DFT results

Calculations on monoclinic LaAgZn11 in C2/m with r2SCAN yield an interband ε2 (3 eV) of 11 and an interband ε2 (5 eV) of 5.0. With r2SCAN + SOC, we obtain for tetragonal MgCdSi2As4 in I-4 a valence split off energy of 0.29 eV, a valence spin splitting of 5 meV, a valence spin splitting coefficient α of 0.21 eV Å and a conduction spin splitting of 0.00 meV. Calculations on Sr2Cu7 in R-3m with r2SCAN yield a resistivity times mean free path along worst axis of 23.3 ×10⁻¹⁶ Ω m². With r2SCAN, we obtain for monoclinic AgPdSe4 in P2/c a mean Bader charge (Ag) of 0.38 e, a mean Bader charge (Pd) of 0.22 e and a mean Bader charge (Se) of -0.15 e. With r2SCAN+rVV10, we obtain for monoclinic C10H8O6Pb in C2/c a field gradient Vzz (Pb) of -34.3 ×10²¹ V/m² and a field gradient's asymmetry (Pb) of 0.61. With r2SCAN, we obtain for Sr6Pd5 in Immm a states at the Fermi level per eV per atom of its element (Sr 4d) of 0.32 and a states at the Fermi level per eV per atom of its element (Pd 4d) of 0.080. With r2SCAN+rVV10, we obtain for monoclinic Cs2Ag2SeS in P21/m an electrons per atom (filled shells, S 3p) of 5.1 and a band centre from the valence band top (filled shells, S 3p) of -1.60 eV. With r2SCAN, we obtain for VFeRhIr in I-4m2 a plasma frequency of 4.72 eV, a rms Fermi velocity of 3.97 ×10⁵ m/s, a resistivity times mean free path of 9.18 ×10⁻¹⁶ Ω m², a lowest plasma frequency of 4.63 eV, a highest plasma frequency of 4.89 eV and a resistivity times mean free path along best axis of 8.62 ×10⁻¹⁶ Ω m². With r2SCAN, we obtain for orthorhombic Bi3IrO7 in Cmcm a mean Bader basin volume (Bi) of 17.1 Å³, a mean Bader basin volume (Ir) of 12.2 Å³ and a mean Bader basin volume (O) of 12.9 Å³. Calculations on orthorhombic Sc2ZrN3 in Immm with r2SCAN yield a states at the Fermi level of 0.19 per eV per atom. Calculations on rhombohedral KTl2InCl6 in R-3 with r2SCAN+rVV10 yield a mean electron mass of 2.60 electron masses. Calculations on orthorhombic Nb3AlC in Cmcm with r2SCAN yield an electrons per atom (filled shells, Nb 4d) of 4.1, a band centre from the Fermi level (filled shells, Nb 4d) of -2.55 eV, an electrons per atom (filled shells, Al 3p) of 2.2, a band centre from the Fermi level (filled shells, Al 3p) of -2.58 eV, an electrons per atom (filled shells, C 2p) of 3.2 and a band centre from the Fermi level (filled shells, C 2p) of -4.26 eV.